## an O vacancy near the interface of nitrided SiO2 on the polar faces of 4H-SiC, 0.4 Å into the amorphous SiO2 from interface 1, the Si face, (0001), of 4H-SiC against nitrided SiO2, total charge 0, reaction: Si-Si + NH3 → Si-NH2 + H-Si
r2SCAN+rVV10 results
remark: one path at one site in one model; an end point may not be fully relaxed; may include a change elsewhere in the stack; not checked against measurements
reverse barrier: 1.34 eV

## Cu(111) clean surface, reaction Pt(MeCp)Me3 → Pt(MeCp)Me2* + Me* (dissociative adsorption), cell cross-section 0.88 nm² parallel to the surface
r2SCAN+rVV10 results
remark: this method missed its lab check on barriers; a higher saddle may lie on the way; crowded by its periodic images; other bonds change too
reverse barrier: 1.23 eV